First-principles data

When NaBiSeS (I4_1md) is calculated with DFT (LDA), the volume per atom is 23.6 Å3/atom. When a Cu substitutional on Ni in NiAl2O4 spinel (1-in-4 replacement) is calculated with DFT-PBE, the DOS within ~0.4 eV of EF is 0.418 states/eV per atom, the degree of spin polarisation around EF is -90.23 %, the net μ_spin per cell is 7 μB and the largest single-site spin moment (m_max) is 1.672 μB. When L10 MnGa(110) (P4/mmm) (thickness t = 15.3 Å) is calculated with DFT-PBE, the DOS within ~0.2 eV of EF is 0.590 states/eV per atom, the degree of spin polarisation around EF is -20.20 % and the largest single-site spin moment (m_max) is 3.152 μB. When Cd4ZnHgSSe5 (P1) is calculated with Stillinger-Weber (force field), the transverse acoustic velocity vT in polycrystalline form is 2.251 km/s and the Debye characteristic temperature from elastic data is 250.5 K. We ran DFT (LDA) on GeSiO4(110) (C222_1) (thickness t = 15.0 Å) and found that its calculated band gap is 4.19 eV. When wurtzite MgSe is calculated with PET-MAD-S 1.6 (machine-learned potential), the elastic stiffness constant C44 is 15.59 GPa, the Poisson's ratio (Voigt–Reuss–Hill average) is 0.337, the polycrystalline longitudinal sound velocity is 4.660 km/s, the transverse acoustic velocity vT in polycrystalline form is 2.310 km/s and the Debye characteristic temperature from elastic data is 259.3 K. We ran HSE06+D3(BJ) on AlN(001) (Fm-3m) (thickness t = 16.2 Å) and found that its calculated band gap is 4.32 eV. Experimentally, bulk AlN (wurtzite, P63mc) has a band gap of 6.28 eV (300 K). We ran PBE+D3(BJ) on V2SeTe3 (P3m1) and found that its a is 3.477 Å and its length of lattice vector c is 13.03 Å.